Calculated properties

We ran PBEsol on MgGeN2 (magnesium germanium nitride) (R3m) (+1% uniaxial deformation along [0001], cell otherwise fixed) and found that its energy relative to the unstrained cell is 1.059 meV/atom and its uniaxial stress, positive in tension is 2.913 GPa.